Formula, System, Functional, Remark, Result
low-cristobalite SiO2(101) carrying 4.9 single (Q³) SiOH groups per 100 Å², "reaction Sn-O-H* + Zr(NMe2)4 → Sn-O-Zr(NMe2)3* + HNMe2 (next cycle's ligand exchange; following O-H* + SnCl4 → O-SnCl3* + HCl and then O-SnCl3* + H2O → O-SnCl2(OH)* + HCl and then O-SnCl2(OH)* + H2O → O-SnCl(OH)2* + HCl and then O-SnCl(OH)2* + H2O → O-Sn(OH)3* + HCl; the grafted Sn is bonded to one O and one OH of the surface), 1.63 nm² cell", r²SCAN+rVV10, the starting surface has a lower form, "highest occupied level of the slab (before the step, relative to vacuum) -7.86 eV; lowest unoccupied level of the slab (before the step, relative to vacuum) -2.91 eV; highest occupied level of the slab (after the step, with any gaseous product gone, relative to vacuum) -5.43 eV; lowest unoccupied level of the slab (after the step, with any gaseous product gone, relative to vacuum) -1.69 eV"
β-Si3N4(0001) slab capped with 6.0 NH2/nm² and 6.0 NH/nm², "etch step (*N)2(*NH)Si(OCH3) + H2O(g) → (*N)2(*NH)Si(OH) + CH3OH(g) (H2O replacing OCH3), 1.50 nm² cell", r²SCAN+rVV10, -, "highest occupied level of the slab (after the step, with any gaseous product gone, relative to vacuum) -4.49 eV; lowest unoccupied level of the slab (after the step, with any gaseous product gone, relative to vacuum) -0.58 eV; change in the cell's outward dipole (after the step, with any gaseous product gone, from the surface before the step) -0.16 e Å"